First-principles data

HSE12s run on Al2Ca4N, thin (110)-oriented layer, thickness: approx. 8 Å, indexing: ordered cell, substitution: Ba for outermost Ca finished: calculated band gap = 0.00 eV
rVV10 run on Cr2LaSi2C in P4/mmm, substitutional antimony on the chromium site (Sb_Cr), substitution level 1/8 (remark: doubtful: it includes the strain energy of another functional's geometry) finished: substitution energy E_sub = 4.22 eV
SevenNet-l3i5+D3(BJ) (machine-learned potential) run on Sn3S4Se2 in C2/m (remark: without LO-TO splitting) finished: highest-frequency Γ mode without LO–TO splitting = 313 cm-1
DFT-PBEsol run on RuWGe2 in Fm-3m finished: lowest Γ-point phonon frequency excluding acoustic modes (imaginary reported as negative) = 62.99 cm-1
DFT (r2SCAN) run on AuHS in Aem2, 2D form, layer number N = 1 finished: calculated Eg (direct) = 2.580 eV
PET-MAD-S 1.6 (machine-learned potential) run on Zr4Rh4Sb3As in P-43m finished: V/N = 20.3 A^3/atom
r²SCAN+D3(BJ) run on Ga3V5 in I-4m2 finished: electronic density of states near the Fermi level (within about 0.4 eV) = 0.648 states/eV per atom
WC run on Pd8AgZn2 in C2/m, neutral Ag-on-Pd antisite (site 1 of 4), 33-atom cell, from the pure elements (remark: doubtful: it includes the strain energy of another functional's geometry) finished: E_f = 0.11 eV
MACE-MPA-0 (machine-learned potential) run on CrMnYSi2 in I-4m2, substitutional lanthanum on the yttrium site (La_Y), substitution level 1/5 finished: substitution energy E_sub = 0.62 eV
DFT-PBEsol run on Zn2Au2YSr in P-3m1, (11-20) slab, film thickness 6.8 Å (remark: doubtful) finished: electronic density of states near the Fermi level (within about 0.2 eV) = 0.878 states/eV per atom
HSEsol run on Sc6SiSe3S2 in C2/m, (010) slab, film thickness 5.6 Å finished: electronic density of states near the Fermi level (within about 0.2 eV) = 0.308 states/eV per atom
DFT (r2SCAN) run on Y4Zr3O12 in P-1 finished: hole effective mass (harmonic mean over directions) = 1.972 m₀